{"formula": "4H-SiC", "sg": "P63mc", "case": "P substituting for C neighboring Mg substituting for Si, 4H polytype, q = +2, S = 3/2, C(k)–Si(k) pair, ≈C_3v", "xc": "r²SCAN on HSE06 geometries", "remark": "such values missed their lab check; not corrected for spin contamination", "zero-field splitting D (spin-spin part only) [MHz]": 560, "size of the zero-field splitting E (spin-spin part only) [MHz]": 0.00}